α-cristobalite SiO2(101) surface with 4.9 single silanol groups per nm², surface O atom (bonded to Si, and to Hf of the adsorbate; 0.3 Å below the adsorbate-free surface's top heavy atom) beside the adsorbed product of the step O-HfCl3* + N2H4 → O-HfCl2(NHNH2)* + HCl (earlier: HfCl4 binds at O-H and loses Cl as HCl), areal coverage of 0.61 per square nanometer / r²SCAN+rVV10 (remark: the product may have lower forms) / length of the O–Si bond: 1.61 Å / distance from surface O to the bonded Hf atom of the adsorbate: 1.95 Å